Simulation summary

When a Ga-site vacancy with 3 H atoms added, near the interface of Al$_2$O$_3$ on (0001) GaN (distance from interface 1 0.8 Å, within GaN, (0001) Ga-face in contact with Al$_2$O$_3$) is calculated with DFT-r2SCAN (remark: one site in one model; a broken-symmetry spin state; not checked against measurements), the binding energy of 3 H relative to free atoms (positive = bound), in charge state 0 before and after is 14.08 eV. We ran HISS on a 3H-decorated Si vacancy near the Si$_3$N$_4$/Si(001) interface (distance from interface 1 into the Si: 3.8 Å) (remark: one site in one model; the defect moves or rebonds away from this site; includes a wider rearrangement of the stack; its rebonding leaves an atom further out short of a bond; not checked against measurements) and found that its binding energy of 3 H relative to free atoms (positive = bound), in charge state -1 before and after is 8.85 eV. When a Si vacancy with added 3 H near the interface of HfO2/SiO2 on Si0.75Ge0.25(001) strained to Si (3.1 Å below interface 1 on the Si$_{0.75}$Ge$_{0.25}$ side, top SiO$_2$/Si$_{0.75}$Ge$_{0.25}$(001) interface) is calculated with HISS (remark: one site in one model; the defect moves or rebonds away from this site; not checked against measurements), the binding energy relative to 3 free H atoms (positive if bound), Fermi level at the CBM of Si$_{0.75}$Ge$_{0.25}$ is 9.02 eV. When a 3H-decorated Si vacancy near the Si$_4$O$_5$N$_2$/Si(001) interface (distance from interface 1 into the Si: 1.0 Å) is calculated with DFT-HSE06 (remark: one site in one model; its rebonding leaves an atom further out short of a bond; not checked against measurements), the binding energy of 3 H relative to free atoms (positive = bound), in charge state +2 before and after is 7.99 eV. We ran DFT-HSE06 on a Si vacancy with added 3 H near the interface of pseudomorphic Si0.75Ge0.25 on Si(001) (in the Si$_{0.75}$Ge$_{0.25}$, 3.4 Å away from interface 1) (remark: one site in one model; not checked against measurements) and found that its binding energy of 3 H relative to free atoms (positive = bound), in charge state +1 before and after is 9.01 eV, its dissociation energy into 3 free H atoms, Fermi level at midgap of Si$_{0.75}$Ge$_{0.25}$ is 8.64 eV and its binding energy relative to 3 free H atoms (positive if bound), Fermi level at the CBM of Si$_{0.75}$Ge$_{0.25}$ is 7.98 eV.